First-principles data

HSE06 ΔSCF on r2SCAN+rVV10 geometries predicts that a surface Hf atom (bonded to 7 O and H; 2.0 Å below the adsorbate-free surface's top heavy atom) beside intact adsorbed SiH3(NMe2) on hydroxylated monoclinic HfO2(-111), with 2.3 terminal OH and 2.3 bridging OH per nm² (coverage 0.76 per nm²) (remark: its lab check passed, but had no case like this; its calibration, in a metal, may not carry over; less sure for a transition metal in a compound) has a core-level Hf 4f7/2 binding energy (from the vacuum level of the adsorbate-free surface, calibrated to one measured line) of 21.42 eV.